Calculated properties

We ran r2SCAN meta-GGA on Zr5BiP2 [I4/mcm, no. 140] and found that its density of states at the Fermi energy is 0.48 per eV per atom. When Zr2Cr4Fe3C3 [C2/c, no. 15] is calculated with r2SCAN meta-GGA, the density of states at the Fermi energy is 0.51 per eV per atom. When Y3Mg8 [R-3m, no. 166] is calculated with r2SCAN meta-GGA, the density of states at the Fermi energy is 0.50 per eV per atom. We ran r2SCAN meta-GGA on Ba2CaPdO6 [Fm-3m, no. 225] and found that its density of states at the Fermi energy is 0.74 per eV per atom. We ran r2SCAN meta-GGA on RbGa7 [R-3m, no. 166] and found that its density of states at the Fermi energy is 0.20 per eV per atom. We ran r²SCAN+rVV10 on SrAg2GeTe4 [I222] and found that its density of states at the Fermi energy is 0.057 per eV per atom. When LaPt2Zn [R-3m] is calculated with r2SCAN meta-GGA, the density of states at the Fermi energy is 0.29 per eV per atom. When Y2MgInC [P4/mmm, no. 123] is calculated with r2SCAN meta-GGA, the density of states at the Fermi energy is 0.60 per eV per atom. We ran r²SCAN+rVV10 on PdTe2 [Cmce, no. 64] and found that its density of states at the Fermi energy is 0.45 per eV per atom. When Ta4AlB [P4/mcc, no. 124] is calculated with r2SCAN meta-GGA, the density of states at the Fermi energy is 0.45 per eV per atom. When Y2IrAu [P4/mmm, no. 123] is calculated with r2SCAN meta-GGA, the density of states at the Fermi energy is 0.53 per eV per atom. We ran r2SCAN meta-GGA on Ta2VRu3 [Pmma, no. 51] and found that its density of states at the Fermi energy is 0.58 per eV per atom. We ran r2SCAN meta-GGA on SrAg4Bi2 [R-3m, no. 166] and found that its density of states at the Fermi energy is 0.15 per eV per atom. When NiIr5Zn6 [Cmmm, no. 65] is calculated with r2SCAN meta-GGA, the density of states at the Fermi energy is 0.51 per eV per atom. We ran r²SCAN+rVV10 on BaInBi2 [P4/nmm, no. 129] and found that its density of states at the Fermi energy is 0.37 per eV per atom. We ran r²SCAN+U on MnPtAsO6 [C2/c, no. 15] and found that its density of states at the Fermi energy is 0.043 per eV per atom.